Calculated properties

Al2O3 covered by largely disordered RuZr, interfacial oxygen 2 nm⁻² was studied in r2SCAN meta-GGA (remark: a learned potential made the glass; this method failed its lab check), where its effective work function equals 3.667 eV.